[LAK on r²SCAN geometries] amorphous-phase InGaZnO4, Zn atom (neighbours O at 1.94, 1.95 and 2.02 Å; H at 1.66 Å; nearest metal Zn at 2.93 Å; 1.66 Å from the defect) at an O vacancy holding two H (charge 0; as two H on metals; the missing O was bonded to 3 In and 1 Zn; nearest metals In at 2.1 Å, In at 2.3 Å, Zn at 2.3 Å, In at 2.4 Å and Zn at 2.9 Å) (remark: such values missed their lab check; a learned potential made the glass; includes a lasting rearrangement of the glass): ⁶⁷Zn NMR quadrupolar coupling parameter C_Q = -16.1 MHz, EFG asymmetry parameter η = 0.81